compound, system, theory, remark, result
short-circuited TiN(111)/Al0.67Sc0.33N(0001)/TiN(111) capacitor with a wurtzite film and Ti-terminated electrodes, "6-cation-layer film, minority cations ordered in zigzag chains, rocksalt TiN electrodes strained to the film lattice, monodomain with sharp interfaces, at the contact where P points away from the electrode", r2SCAN+rVV10, not checked against measurements; the electrode is strained by up to 5.6%, areal density of contacts from the film's N to the electrode's Ti 25.3 per nm²; shortest length of contacts from the film's N to the electrode's Ti 2.19 Å; mean length of contacts from the film's N to the electrode's Ti 2.30 Å; areal density of contacts from the film's Al to the electrode's Ti 14.5 per nm²; shortest length of contacts from the film's Al to the electrode's Ti 2.64 Å; mean length of contacts from the film's Al to the electrode's Ti 2.87 Å
wurtzite-phase Ga0.67Sc0.33N (0001) layer between two grounded Ti (0001) contacts, "8 cation planes thick, ordered alloy with zigzag chains of the rarer cation, hcp Ti strained to fit the film, single domain, at the interface that the polarization points away from", r2SCAN+rVV10, not checked against measurements; an electrode reconstructed; an interface reacted, areal density of contacts from the film's N to the electrode's Ti 56.4 per nm²; shortest length of contacts from the film's N to the electrode's Ti 1.98 Å; mean length of contacts from the film's N to the electrode's Ti 2.10 Å; areal density of contacts from the film's Ga to the electrode's Ti 14.1 per nm²; shortest length of contacts from the film's Ga to the electrode's Ti 2.54 Å; mean length of contacts from the film's Ga to the electrode's Ti 2.59 Å
short-circuited TiC(111)/GaN(0001)/TiC(111) capacitor with a wurtzite film and C-terminated electrodes, "8 cation planes thick, rock-salt TiC strained to fit the film, single domain, at the interface that the polarization points away from", r2SCAN+rVV10, not checked against measurements; an interface reacted, areal density of contacts from the film's N to the electrode's Ti 34.2 per nm²; shortest length of contacts from the film's N to the electrode's Ti 2.22 Å; mean length of contacts from the film's N to the electrode's Ti 2.23 Å
a shorted capacitor of wurtzite AlN (0001) between Ti(0001) electrodes, "8 cation planes thick, hcp Ti strained to fit the film, single domain, at the interface that the polarization points toward", r2SCAN+rVV10, not checked against measurements; the electrode is strained by up to 5.9%; an interface reacted; the film reconstructed here, areal density of contacts from the film's N to the electrode's Ti 72.1 per nm²; shortest length of contacts from the film's N to the electrode's Ti 2.09 Å; mean length of contacts from the film's N to the electrode's Ti 2.11 Å; areal density of contacts from the film's Al to the electrode's Ti 36.0 per nm²; shortest length of contacts from the film's Al to the electrode's Ti 2.86 Å; mean length of contacts from the film's Al to the electrode's Ti 2.87 Å
wurtzite-phase GaN (0001) layer between two grounded Ti (0001) contacts, "8 cation planes thick, hcp Ti strained to fit the film, single domain, at the interface that the polarization points toward", r2SCAN+rVV10, not checked against measurements; an electrode reconstructed; an interface reacted; the film reconstructed here, areal density of contacts from the film's N to the electrode's Ti 42.4 per nm²; shortest length of contacts from the film's N to the electrode's Ti 1.89 Å; mean length of contacts from the film's N to the electrode's Ti 2.08 Å; areal density of contacts from the film's Ga to the electrode's Ti 44.0 per nm²; shortest length of contacts from the film's Ga to the electrode's Ti 2.41 Å; mean length of contacts from the film's Ga to the electrode's Ti 2.85 Å
short-circuited TiC(111)/Al0.67Sc0.33N(0001)/TiC(111) capacitor with a wurtzite film and Ti-terminated electrodes, "8-cation-layer film, minority cations ordered in zigzag chains, rocksalt TiC electrodes strained to the film lattice, monodomain with sharp interfaces, at the contact where P points away from the electrode", r2SCAN+rVV10, not checked against measurements; the electrode is strained by up to 7.1%, areal density of contacts from the film's N to the electrode's Ti 10.9 per nm²; shortest length of contacts from the film's N to the electrode's Ti 1.99 Å; mean length of contacts from the film's N to the electrode's Ti 2.04 Å; areal density of contacts from the film's Sc to the electrode's Ti 10.9 per nm²; shortest length of contacts from the film's Sc to the electrode's Ti 3.11 Å; mean length of contacts from the film's Sc to the electrode's Ti 3.11 Å